First-principles data

Within PBEsol, SrCaAg2Cu2Si4 in C222 is found to have a density of states within about 0.4 eV of the Fermi energy of 0.320 states/eV per atom, a Voigt–Reuss–Hill shear modulus of 49.37 GPa, a polycrystalline Young's modulus (Hill) of 125.7 GPa, a highest Γ-point phonon frequency of the simulation cell of 412.5 cm⁻¹, a mixing energy relative to SrAgCuSi2 and CaAgCuSi2 in the I-4m2 structure of 3.810 meV atom⁻¹ and a Poisson's ratio (Hill) of 0.273. Within r2SCAN, CsK2Sb in Fm-3m is found to have a calculated smallest valence-to-conduction band gap at the same k-point of 1.574 eV. As measured, CsK2Sb (Fm-3m) has a band gap of 1.0 eV. Within HSE06, Sc4GaC2Sb in P-6m2 (on the lattice of Sc4SnC2Sb) is found to have a density of states within about 0.2 eV of the Fermi energy of 0.197 states/eV per atom. Cd3InGa2Sb3S3 in Cm was studied in optPBE-vdW, where its volume equals 29.5 Å^3/atom. Ni2Sn in Fd-3m was studied in SevenNet-0 (machine-learned potential) (remark: without LO-TO splitting), where its highest optical phonon frequency at Γ equals 313 cm⁻¹. Within r2SCAN, NaAgNb6O16 in C2 is found to have a volume of 12.4 Å^3/atom. Within r2SCAN, VTa4HfC6 in P-3m1 is found to have a volume of 11.0 Å^3/atom. Within MACE-MPA-0+D3(BJ) (machine-learned potential), NaFeO6Br in P312 (remark: doubtful: it relaxed to a cell whose proportions differ from the given one's by over 8%) is found to have a bulk modulus of 61 GPa.